DFT results

With r2SCAN+rVV10, we obtain for a Cl atom (bonded to B, and to 2 Cu of the surface) of intact adsorbed BCl3 on clean Cu(100) (adsorbate coverage of 0.99 per nm²) a r(Cl-B) of 1.92 Å, a d(Cl–Cu_surf) of 2.49 Å and a height above the topmost non-hydrogen atom of the adsorbate-free surface of 2.2 Å.